Simulation summary

Zn substituting for Cu in Sc4IrCu2Al in R-3m (1 in 8) was studied in HISS, where its density of states within about 0.4 eV of the Fermi level equals 0.443 states/eV per atom.
Within PBEsol, a thin (10-10)-oriented layer of Nb3Ti3GeSi2 (approximately 12 Å thick, indexed in the ordered unit cell, with Pt on the outermost Si sites) is found to have a density of states within about 0.2 eV of the Fermi level of 0.888 states/eV per atom.